We ran r²SCAN on vacancy-trapped nitrogen in Nb [Im-3m, cubic] (N in 6-fold Nb coordination) and found that its minimum N-Nb distance is 2.08 Å, its separation between N and the nearest non-vacant Nb site of the ideal lattice is 1.57 Å and its distance from N to the nearest Nb vacancy is 4.0 Å.